Cr3Se4, two-dimensional (2D) nanosheet
functional: DFT-LDA
work function Φ: 5.14 eV

zinc-blende SiGe, at 2 GPa
functional: LDA+SOC
calculated E_g: 0.37 eV
experiment: Si0.5Ge0.5 (alloy, amorphous): optical gap = 1.45 eV (film, hydrogenated a-Si,Ge:H, about 50 at.% Ge, glow discharge, Tauc plot)

cubic perovskite TiSrO3, -3% biaxial strain in the (111) plane
functional: GGA-PBEsol
direction-averaged hole mass m_h (harmonic mean): 1.100 m0
E_strained − E_unstrained: 26.96 meV atom⁻¹
avg. in-plane stress (+ = tension): -12.35 GPa

RhRu2 (Cmcm, #63)
functional: PET-OMAD-S (machine-learned potential)
average volume per atom: 13.3 A^3/atom